DFT results

CV$_2$ in P$\bar{3}$m1, No. 164 | MACE-MPA-0 (machine-learned potential) | frequency of the lowest Γ-point optical mode (negative values denote imaginary frequencies) 193.9 cm-1
TiNbSi$_4$ in F222, No. 22 | GGA-PBEsol | longest Nb–X distance (X = first-shell neighbor) 2.788 Å
Ni$_2$In$_3$ in P$\bar{3}$m1, No. 164, (0001) in-plane biaxial strain of +2%, no out-of-plane cell relaxation | GGA-PBE (remark: doubtful) | strain energy E$_s$ 9.448 meV atom⁻¹
CdCo$_2$Zn$_7$O$_{10}$ in P3m1, No. 156 | PBE+U | largest atomic spin magnetic moment 2.700 Bohr magnetons